DFT results

Compound; Case; Theory; Remark; (0/-1) charge transition level above the VBM of Si₀.₇₅Ge₀.₂₅ [eV]
silicon dangling bond with back bonds to two oxygen atoms and one silicon atom near the interface of SiO₂ with Si₀.₇₅Ge₀.₂₅(110) strained to match the silicon lattice; 1.4 Å into the a-SiO₂ from interface 1; DFT-r2SCAN; "one site in one model; one charge is only metastable; the same calculation in HSE06 missed its lab check"; 0.96